crystal & symmetry & case & method & mean atomic volume [Å³/atom] \\
\hline
tetragonal ordered In$_{0.5}$Al$_{0.5}$P & P$\bar{4}$m2 & -3.6% uniaxial strain along [100] & r²SCAN & 22.6 \\